First-principles data

CaZrPb2O6 (F-43m) | SevenNet-l3i5 (machine-learned potential) | atomic volume 15.1 A^3/atom
InS (Fm-3m), at 1.5 GPa | GGA-PBEsol | calculated E_gap 0.00 eV [experiment: InS (orthorhombic, Pnnm) at ambient pressure: band gap 1.9 eV]
TlSe-type InGaSe2 (I4/mcm), started as P4/ncc | HSE (remark: doubtful: it includes the strain energy of another functional's geometry) | energy relative to the I4/mcm phase -34.01 meV atom⁻¹
MoNiAg2Al6 (Amm2), -1% uniaxial strain along [100] | HSE | calculated E_gap 0.00 eV